Simulation summary

- AlAs5Ga4 in I-4, tetragonal: PET-MAD-S 1.6+D3(BJ) (machine-learned potential) isotropic shear modulus μ (Hill approximation) 40.92 GPa, polycrystalline Young's modulus (Hill) 102.3 GPa, Voigt-Reuss-Hill Poisson ratio ν_VRH 0.250, HV (empirical estimate) 6.178 GPa, longitudinal wave speed cL in a polycrystal 4.940 km s⁻¹, polycrystalline transverse sound velocity 2.852 km s⁻¹
- BeO4Se in I-4, tetragonal: r²SCAN isotropic shear modulus μ (Hill approximation) 29.09 GPa, polycrystalline Young's modulus (Hill) 67.69 GPa, c11 75.50 GPa, c12 -12.35 GPa, c13 28.99 GPa